* ordered Sc0.5Al0.5N (P-6m2), neutral point defect V_Sc, 48-atom cell: DFT (PBE) (remark: doubtful: the moment doesn't fit the electron count, so bands are partly filled on this k-mesh) total spin magnetic moment of the cell 0.702 Bohr magnetons, maximum local spin moment 0.043 Bohr magnetons
* PbSiC2 (P3m1), point defect N_C (next to 1 Si), 25% N: revPBE (remark: doubtful) total spin magnetic moment of the cell 0.178 Bohr magnetons, maximum local spin moment 0.027 Bohr magnetons
* ordered Sc0.6In0.4N (R-3m), point defect Si_In, 1 in 6: DFT (PBEsol) (remark: doubtful) total spin magnetic moment of the cell 0.355 Bohr magnetons, maximum local spin moment 0.041 Bohr magnetons
* GaAl2B3N6 (Cm), neutral point defect V_N (next to 2 Al and 2 B), 36-atom cell: DFT (PBEsol) total spin magnetic moment of the cell 0.999 Bohr magnetons, maximum local spin moment 0.181 Bohr magnetons